Formula	Space group	System	lab value	Method	Remark	Result
CuAu-type Ga<sub>0.5</sub>In<sub>0.5</sub>As	-	(001) plane strained biaxially by -1%	Ga0.5In0.5As (alloy, F-43m): band gap = 0.72 eV (polycrystal, 300 K, direct, n = 5e16 to 2.5e18 cm-3, photoconductivity)	r2SCAN0	-	calculated band gap 1.63 eV
ordered Mg<sub>0.5</sub>Zn<sub>0.5</sub>O	R-3m	+1% uniaxial deformation along [1-100]	-	PET-OMAD-S (machine-learned potential)	-	lowest optical phonon at the zone centre (negative if imaginary) 161.9 cm⁻¹
TiScN<sub>2</sub>	P4/mmm	-	-	DFT-PBEsol	-	bulk modulus 254 GPa
theta-Al2O3	C2/m	-0.8% biaxial strain in the (001) plane	unstrained Al2O3 (θ, C2/m): band gap = 7.4 eV	HSE06@PBE	-	calculated band gap 6.56 eV
Cd2Zn	I4/mmm	-	-	DFT-PBE	-	volume 20.2 Å³ per atom
WMo	Cmme	-2% biaxial strain in the (010) plane	-	MACE-MPA-0 (machine-learned potential)	without LO-TO splitting	top optical phonon 255 cm⁻¹
Ti<sub>2</sub>ZrPb<sub>3</sub>O<sub>9</sub>	P4mm	-	-	PBEsol+U	-	calculated smallest direct gap 2.790 eV
MgSiO<sub>3</sub>	R3c	-	MgSiO3 (orthorhombic perovskite, Pnma): bulk modulus = 254 GPa	DFT-r2SCAN	-	bulk modulus 243 GPa
hexagonal Laves phase Os<sub>2</sub>Sc	-	+1.5% axial strain along [1-100] at fixed cross-section	-	DFT-r2SCAN	doubtful: the k-mesh, or the interpolation on it, may be too coarse	energy relative to the unstrained cell 4.055 meV/atom; uniaxial stress, positive in tension 4.918 GPa
Si<sub>5</sub>C<sub>3</sub>Ge<sub>2</sub>	R3m	-	-	PET-OMAD-S (machine-learned potential)	without LO-TO splitting	top optical phonon 829 cm⁻¹
Si11C	Pm	-0.5% biaxial strain in the (001) plane	-	DFT (LDA)	-	calculated band gap 0.00 eV
ordered Sn<sub>0.25</sub>Si<sub>0.75</sub>O<sub>2</sub>	P2/m	-1.5% uniaxial deformation along [001]	-	DFT-PBEsol	-	static permittivity 11.5
SnNi<sub>2</sub>Ru	Fm-3m	-	-	DFT-PBE	-	calculated band gap 0.00 eV
ordered Ga<sub>0.5</sub>Al<sub>0.5</sub>P	P-4m2	-	-	DFT (LDA)	-	volume 19.8 Å³ per atom
L12 PdNi<sub>3</sub>	-	-	-	DFT-PBE	-	volume 12.1 Å³ per atom
VZnAgO<sub>4</sub>	P4<sub>1</sub>22	-	-	PBE+U	-	energy of formation -1.64 eV per atom